- GeSiN₂O (Cm), (010) facet, 6.0 Å film: r2SCAN+rVV10 ionization energy 6.88 eV
- cubic gallium monoarsenide, (110) facet, 12.2 Å film: DFT (PBE) ionization energy 4.90 eV; vs expt.: ionisation energy 5.5 eV (zinc blende, single crystal, (110) face, cleaved in UHV)
- In₂Sc₂YN₅ (Imm2), (010) facet, 7.0 Å film: DFT (PBE) ionization energy 3.92 eV
- ordered Mg₀.₄Cd₀.₂Zn₀.₄Te (Imm2), (010) facet, 8.9 Å film: r2SCAN meta-GGA ionization energy 5.70 eV
- chalcopyrite zinc tin diarsenide, (110) facet, 6.2 Å film: r2SCAN meta-GGA ionization energy 5.13 eV
- In₃P₂As (I4̄m2), (100) facet, 4.3 Å film: DFT (PBE) ionization energy 5.23 eV
- wurtzite boron nitride, (101̄0) facet, 15.5 Å film: HSE06@PBE ionization energy 7.29 eV
- Zn₂Hg₂BeTe₅ (R3m), (112̄0) facet, 6.6 Å film: DFT (PBE) ionization energy 5.19 eV
- Pb2SnSSe2 (P3m1), (11-20) surface, 8.6 Å film: HSE06 hybrid DFT ionization energy 4.86 eV
- greenockite (cadmium(II) sulfide), (112̄0) facet, 6.3 Å film: r2SCAN meta-GGA ionization energy 6.31 eV; vs expt.: CdS (P63mc): ionisation energy 7.21 eV
- phenacite-type trigermanium tetranitride, (0001) facet, 6.2 Å film: DFT (PBE) ionization energy 6.21 eV
- B1 lead monoselenide, (001) facet, 12.3 Å film: HSE06 hybrid DFT ionization energy 4.69 eV